First-principles data

Calculations on InSbTe2 in R3m with HSE06 + SOC yield an intrinsic σ/τ at 300 K of 7.7 ×10¹⁸ per Ω m s, an intrinsic σ/τ at 600 K of 12 ×10¹⁸ per Ω m s and an intrinsic σ/τ at 900 K of 20 ×10¹⁸ per Ω m s. Calculations on free carriers (electrons) in HgC4N3H5Cl2 in P2_1/m with r2SCAN + SOC yield a thermopower at 900 K for a doping level of 1e+18 cm⁻³ of -670 μV K⁻¹, a thermopower at 900 K for a doping level of 1e+19 cm⁻³ of -472 μV K⁻¹, a thermopower at 900 K for a doping level of 1e+20 cm⁻³ of -278 μV K⁻¹ and a thermopower at 900 K for a doping level of 1e+21 cm⁻³ of -113 μV K⁻¹. With r2SCAN + SOC, we obtain for free carriers (electrons) in C4H8Cl2GeO2 in C2/c a thermopower at 900 K for a doping level of 1e+18 cm⁻³ of -750 μV K⁻¹, a thermopower at 900 K for a doping level of 1e+19 cm⁻³ of -551 μV K⁻¹, a thermopower at 900 K for a doping level of 1e+20 cm⁻³ of -354 μV K⁻¹ and a thermopower at 900 K for a doping level of 1e+21 cm⁻³ of -162 μV K⁻¹. With DFT (r2SCAN), we obtain for Nb4Co4Si7 in I4/mmm a plasma frequency along the a axis of 2.2 eV and a Drude plasma energy ħω_p in the c direction of 2.8 eV. With DFT (r2SCAN), we obtain for Na2PdSe2 in Cmc2_1 (remark: signs depend on the cell's orientation) a d15 coefficient of -13.4 pC/N, a d24 coefficient of -3.8 pC/N, a d31 coefficient of 0.0 pC/N, a d32 coefficient of 2.7 pC/N and a d33 coefficient of -2.0 pC/N. Calculations on Cd2SnGeP4 in I-4 (at 600 K) with DFT (r2SCAN) yield a κL along a in a single 100 nm grain of 2.8 W/m-K, a grain-interior phonon thermal conductivity parallel to b at 100 nm grain size of 2.8 W/m-K and a κL along c in a single 100 nm grain of 2.6 W/m-K. With HSE06 + SOC, we obtain for free carriers (electrons) in Ag3PS4 in Pmn2_1 a max. power factor/τ (Seebeck magnitude ≥ 100 μV/K, T = 900 K) of 10 ×10¹⁰ W/(m K² s). Calculations on CoFeS2 in Aem2 (at 600 K) with r2SCAN+rVV10 yield a κL along a in a single 100 nm grain of 3.8 W/m-K, a grain-interior phonon thermal conductivity parallel to b at 100 nm grain size of 4.1 W/m-K and a κL along c in a single 100 nm grain of 0.72 W/m-K. Calculations on Ba3Pb2(BO3)3Br in C222_1 with DFT (r2SCAN) yield a single-crystal elastic constant C11 of 75.9 GPa, a single-crystal elastic constant C12 of 31.4 GPa, a single-crystal elastic constant C13 of 43.5 GPa, a single-crystal elastic constant C22 of 84.6 GPa, a single-crystal elastic constant C23 of 38.9 GPa and a single-crystal elastic constant C33 of 87.4 GPa. With hybrid DFT (HSE06), we obtain for the Zn 2p3/2 core level of ZnCN2 in I-42d a binding energy below the valence band edge of 1017.32 eV. Calculations on HfSe2 in R-3m (at 600 K) with r2SCAN+rVV10 yield a lattice thermal conductivity of 4.1 W/m-K, an isotopically pure κph of 4.1 W/m-K, a phonon thermal conductivity for a grain size of 100 nm of 2.6 W/m-K, a lattice contribution to the thermal diffusivity of 2.6 mm²/s, a heat capacity at constant volume (Cv) of 1.58 MJ/(m³ K) and a specific-heat-weighted anharmonic phonon linewidth in percent of frequency of 6.1. With hybrid DFT (HSE06), we obtain for HgCd2S3 in Cc a high-frequency dielectric constant ε∞ of 5.88, a refractive index n of 2.43, a Δn of 0.011, a sub-gap reflectivity R of 0.173 and an electronic polarizability volume of 22.4 Å³ per formula unit. Calculations on In2Te2Se in I41md with r2SCAN and r2SCAN+rVV10 yield a refractive index for light polarized perpendicular to the c axis of 2.484 and a n (E ∥ c) of 2.388. With DFT (r2SCAN), we obtain for chalcopyrite CuAlSe2 in I-42d (at 600 K) a median heat-carrier MFP of 62 nm, a median group velocity of heat-carrying phonons of 2.5 km s⁻¹ and a median lifetime of heat-carrying phonons of 22 ps. Calculations on ZrPdSn in F-43m with DFT (r2SCAN) yield a wavenumber of the most intense infrared band of 195 cm⁻¹, an IIR of the strongest band of 572 km/mol, a total IR intensity of 583 km/mol and a highest infrared-active longitudinal optical mode frequency of 215 cm⁻¹. Calculations on YBiFe2O6 in R3 with r2SCAN+U and HSE06 yield a static dielectric constant κ of 31.